{"compound": "LaAgCdP2", "space_group": "P3m1", "system": "Ni on the Ag site, on 1 of 9 sublattice sites", "method": "PBEsol+SOC", "remark": "doubtful: the k-mesh, or the interpolation on it, may be too coarse", "total magnetic moment per cell [μB]": 0.494, "maximum atom-resolved spin moment [μB]": 0.248, "largest orbital moment magnitude on any atom [μB]": 0.095}
{"compound": "Cd2HgS2Te", "space_group": "I-4m2", "system": "P on the Te site, on 1 of 5 sublattice sites", "method": "HSE06", "remark": "doubtful", "total magnetic moment per cell [μB]": 1}
{"compound": "beta-B2O3", "system": "Br on the O site (3-fold site), on 1 of 18 sublattice sites", "method": "r²SCAN", "total magnetic moment per cell [μB]": 1, "maximum atom-resolved spin moment [μB]": 0.151}
{"compound": "chalcopyrite CuInTe2", "system": "Ta on the In site, on 1 of 8 sublattice sites", "method": "LDA", "total magnetic moment per cell [μB]": 1.926, "maximum atom-resolved spin moment [μB]": 1.361}
{"compound": "Ga2GeO5", "space_group": "Pnnm", "system": "Re on the Ga site (6-fold site), on 1 of 8 sublattice sites", "method": "TM", "remark": "doubtful: the moment doesn't fit the electron count, so bands are partly filled on this k-mesh", "total magnetic moment per cell [μB]": 2.329, "maximum atom-resolved spin moment [μB]": 1.840}
{"compound": "Ga4Al3N5P2", "space_group": "Cm", "system": "neutral Ga vacancy (site 2 of 4), 28-atom cell", "method": "SOGGA", "remark": "doubtful: the moment doesn't fit the electron count, so bands are partly filled on this k-mesh", "total magnetic moment per cell [μB]": 1.882, "maximum atom-resolved spin moment [μB]": 0.367}
{"compound": "MgSnPAs", "space_group": "I212121", "system": "Ge on the As site, on 1 of 8 sublattice sites", "method": "PBEsol", "remark": "doubtful", "total magnetic moment per cell [μB]": 0.110, "maximum atom-resolved spin moment [μB]": 0.034}
{"compound": "beta-Sr2SiO4", "space_group": "P21/c", "system": "Cd on the Si site, on 1 of 4 sublattice sites", "method": "TASK", "total magnetic moment per cell [μB]": 2, "maximum atom-resolved spin moment [μB]": 0.576}